Computed values

CCSD(T)//ωB97X-D3(BJ) run on the gas-phase dissociative electron attachment e⁻ + HfCl(OMe)2 → HfCl(OMe) + OCH3⁻ (remark: not checked against measurements; the spin-orbit correction may lower a closed shell slightly too much) finished: thermodynamic threshold (T = 0 K) = 3.45 eV
ωB97M-V//ωB97X-D3(BJ) run on gas-phase dissociative ionization e⁻ + InH2(NEt2) → InH(NEt2)⁺ + H + 2 e⁻ (remark: not checked against measurements) finished: thermodynamic threshold (T = 0 K) = 9.05 eV